Q: What does r2SCAN+U give for Y3Co3Fe2O12 (Ia-3d)?
A: The calculated density is 5.27 g/cm³ and the E<sub>hull</sub> (compound itself excluded from the hull) is 28 meV per atom.

Q: What does r2SCAN give for La<sub>6</sub>Mn<sub>4</sub>P<sub>4</sub>O<sub>7</sub> (R-3m)?
A: The calculated density is 5.61 g/cm³, the E<sub>hull</sub> (compound itself excluded from the hull) is 58 meV per atom and the cohesive energy is 5.85 eV/atom.

Task: estimate the PBE result for TiV<sub>8</sub> (I4/mmm).
Answer: calculated density 6.06 g/cm³, cohesive energy 5.35 eV/atom and D(E<sub>F</sub>) 1.81 per eV per atom

Task: estimate the r2SCAN+rVV10 result for Sr<sub>3</sub>I<sub>2</sub>Cl<sub>4</sub> (R-3m).
Answer: calculated density 3.58 g/cm³, E<sub>hull</sub> (compound itself excluded from the hull) 38 meV per atom and cohesive energy 4.14 eV/atom

Q: What does r2SCAN give for PtGaAl (Cmce)?
A: The calculated density is 9.62 g/cm³, the E<sub>hull</sub> (compound itself excluded from the hull) is 41 meV per atom, the cohesive energy is 4.81 eV/atom and the D(E<sub>F</sub>) is 0.33 per eV per atom.

Q: What does r2SCAN give for RhHg (Pm-3m)?
A: The calculated density is 15.02 g/cm³, the E<sub>hull</sub> (compound itself excluded from the hull) is 181 meV per atom, the cohesive energy is 2.81 eV/atom and the D(E<sub>F</sub>) is 0.85 per eV per atom.

Q: What does r2SCAN give for Cs3Fe8As8 (P4/mmm)?
A: The calculated density is 4.99 g/cm³, the E<sub>hull</sub> (compound itself excluded from the hull) is 29 meV per atom, the cohesive energy is 3.59 eV/atom and the D(E<sub>F</sub>) is 0.18 per eV per atom.

Q: What does r2SCAN+rVV10 give for AgCrSe<sub>2</sub> (R-3m)?
A: The calculated density is 6.75 g/cm³, the E<sub>hull</sub> (compound itself excluded from the hull) is 22 meV per atom and the cohesive energy is 3.63 eV/atom.

Task: estimate the r2SCAN result for LiCrS<sub>2</sub> (Fd-3m).
Answer: calculated density 3.24 g/cm³, E<sub>hull</sub> (compound itself excluded from the hull) 14 meV per atom and cohesive energy 4.03 eV/atom
Experiment gives LiCrS2 (ordered NiAs type, P-3m1) a density of 3.26 g/cm³ (X-ray density, X-ray diffraction).

Task: estimate the r2SCAN result for Cs5KO2F2 (P1).
Answer: calculated density 4.27 g/cm³, E<sub>hull</sub> (compound itself excluded from the hull) 42 meV per atom and cohesive energy 2.95 eV/atom

Task: estimate the r2SCAN result for La2Pt2Sb (P4/mbm).
Answer: calculated density 10.58 g/cm³, E<sub>hull</sub> (compound itself excluded from the hull) 65 meV per atom, cohesive energy 5.60 eV/atom and D(E<sub>F</sub>) 0.59 per eV per atom

Q: What does r2SCAN give for PtGa<sub>2</sub>MoO<sub>6</sub> (Cmmm)?
A: The calculated density is 8.36 g/cm³, the cohesive energy is 5.01 eV/atom and the D(E<sub>F</sub>) is 0.209 per eV per atom.

Task: estimate the PBE result for CsReO<sub>4</sub> (I4<sub>1</sub>/a) (spin-paired calculation).
Answer: calculated density 4.60 g/cm³ and cohesive energy 5.47 eV/atom
Experiment gives CsReO4 (orthorhombic H0_4, Pnma) a density of 4.99 g/cm³.

Q: What does r2SCAN give for BaTbCuO<sub>2</sub>(BO<sub>3</sub>) (P4bm)?
A: The calculated density is 6.80 g/cm³ and the E<sub>hull</sub> (compound itself excluded from the hull) is -11 meV per atom.

Task: estimate the r2SCAN+rVV10 result for KYSe<sub>2</sub> (R-3m).
Answer: calculated density 4.16 g/cm³, E<sub>hull</sub> (compound itself excluded from the hull) -205 meV per atom and cohesive energy 4.73 eV/atom

Q: What does r2SCAN+rVV10 give for VI<sub>3</sub> (P6<sub>3</sub>/mcm)?
A: The calculated density is 5.11 g/cm³, the E<sub>hull</sub> (compound itself excluded from the hull) is 15 meV per atom, the cohesive energy is 3.01 eV/atom and the D(E<sub>F</sub>) is 0.26 per eV per atom.
When VI3 (R-3) is measured, the density is 5.2 g/cm³ (X-ray density).

Task: estimate the r2SCAN result for Ce2Tl (I4/mcm).
Answer: calculated density 8.10 g/cm³

Task: estimate the r2SCAN result for CsK<sub>4</sub> (I4/mmm).
Answer: calculated density 1.06 g/cm³ and cohesive energy 0.76 eV/atom

Task: estimate the r2SCAN+U+rVV10 result for Rb<sub>2</sub>NbVCl<sub>6</sub> (P-3m1).
Answer: calculated density 3.42 g/cm³ and E<sub>hull</sub> (compound itself excluded from the hull) 73 meV per atom

Q: What does r2SCAN+U give for NaMnCrO<sub>4</sub> (Pnma)?
A: The calculated density is 4.73 g/cm³.

Q: What does r2SCAN give for LiMoSe<sub>2</sub> (P-1)?
A: The calculated density is 6.11 g/cm³, the E<sub>hull</sub> (compound itself excluded from the hull) is 67 meV per atom and the cohesive energy is 3.97 eV/atom.

Q: What does r2SCAN give for BrF3 (Cmc21)?
A: The calculated density is 3.55 g/cm³, the E<sub>hull</sub> (compound itself excluded from the hull) is -27 meV per atom and the cohesive energy is 1.91 eV/atom.

Task: estimate the r2SCAN result for CuAl2-type FeSn<sub>2</sub>.
Answer: calculated density 8.45 g/cm³, cohesive energy 3.60 eV/atom and D(E<sub>F</sub>) 0.184 per eV per atom

Q: What does r2SCAN give for Mn<sub>4</sub>O<sub>2</sub>I<sub>3</sub>Br (Amm2)?
A: The calculated density is 4.67 g/cm³, the E<sub>hull</sub> (compound itself excluded from the hull) is 79 meV per atom and the cohesive energy is 3.61 eV/atom.